Computed values

Compound & Space group & Method & Result & experiment \\
\hline
antimony trisulfide (Sb$_{2}$S$_{3}$) & P$\bar{1}$, #2 & r²SCAN and r²SCAN+rVV10 & ion-clamped dielectric constant 6.87; ε$_{ionic}$ 3.68; index of refraction 2.62; Δn 0.190; below-bandgap Fresnel reflectance 0.201; clamped-ion polarisability 22.1 Å³ per formula unit & Sb2S3 (Pnma): electronic permittivity 7.2 (in the basal plane, 320 K, infrared reflectance); Sb2S3 (amorphous): refractive index 2.943 (at 800 nm, ellipsometry); Sb2S3 (stibnite, Pnma): size of the birefringence 0.75 (single crystal, at 589 nm, difference of two measured principal indices) \\
IrNbO6Sr2 & #12 & HSE06 & ion-clamped dielectric constant 5.59; index of refraction 2.36; Δn 0.015; below-bandgap Fresnel reflectance 0.164; clamped-ion polarisability 18.2 Å³ per formula unit & - \\
Na3CrF6 & P21/c & r²SCAN+U and HSE06 & ion-clamped dielectric constant 1.99; ε$_{ionic}$ 4.45; index of refraction 1.41; Δn 0.004; below-bandgap Fresnel reflectance 0.029; clamped-ion polarisability 7.19 Å³ per formula unit & - \\
filled skutterudite ThRu$_{4}$P$_{12}$ & - & HSE06 & ion-clamped dielectric constant 16.0; index of refraction 4.00; Δn 0.000; below-bandgap Fresnel reflectance 0.360; clamped-ion polarisability 52.3 Å³ per formula unit & - \\